Computed values

α-trisilicon tetranitride, zinc substitutional on silicon (Zn_Si), Wyckoff position 6c, coordinated by 4 N at an average distance of 1.73 Å / HSE06 (remark: this charge state isn't settled) / nearest-neighbour Zn–N distance, charge state 0 1.88 Å / off-centre displacement of the Zn atom at charge 0 0.03 Å / nearest-neighbour Zn–N distance, charge state -1 1.89 Å / off-centre displacement of the Zn atom at charge -1 0.05 Å / nearest-neighbour Zn–N distance, charge state -2 1.92 Å / off-centre displacement of the Zn atom at charge -2 0.04 Å